Computed values

## La3Cu2Zn in P4/mmm, (110) surface, 5.1 Å film
HSE06 results
E_vac − E_F: 2.62 eV

## (100)-oriented Au1 In2 Pd8 surface in C2/m, 13.4 Å film
HSE06 results
E_vac − E_F: 4.35 eV

## Ca3InGa in Cmcm, (001) surface, 5.3 Å film
HSE06 results
E_vac − E_F: 3.05 eV

## (100)-oriented Ag1 Co2 Ni1 surface in I4/mmm, 3.6 Å film
r2SCAN results
E_vac − E_F: 4.16 eV

## (001)-oriented orthorhombic perovskite CaCrO3 surface, 10.5 Å film
optPBE-vdW results
remark: not the ground state
E_vac − E_F: 4.95 eV

## Pd5 Sn1, (110)-oriented film, about 9 Å thick ({111} on the underlying cubic axes), with Ni for the outermost Pd
HSE06 results
remark: doubtful
E_vac − E_F: 4.32 eV

## (101)-oriented Al1 Ru3 Ti2 surface in P4/mmm, 8.6 Å film
LDA results
E_vac − E_F: 3.87 eV

## (100)-oriented Co1 Fe1 Sn4 surface in I422, 12.6 Å film
PBEsol results
E_vac − E_F: 4.34 eV

## CaScSe2 in P4/nmm, (100) surface, 4.0 Å film
r2SCAN+rVV10 results
E_vac − E_F: 2.59 eV

## (100)-oriented Co1 Ir1 Si2 Sr1 surface in I-4m2, 4.0 Å film
PBEsol results
E_vac − E_F: 3.85 eV

## (100)-oriented As1 Ti1 V1 surface in P4/nmm, 10.6 Å film
HSE06 results
E_vac − E_F: 3.89 eV

## (110)-oriented Ir1 Nb5 Rh4 surface in P4/mmm, 4.0 Å film
HSE06 results
E_vac − E_F: 4.23 eV